DFT results

Ba₃As (R3̄m, no. 166), (112̄0) facet, thickness t = 4.6 Å by DFT-HSE06 -> calculated bandgap 0.0 eV
Ta6NbN7 (Amm2), neutral N interstitial, 28-atom cell by r2SCAN+SOC -> near-Fermi-level density of states (DOS, window half-width ≈ 0.4 eV) 0.151 states/eV per atom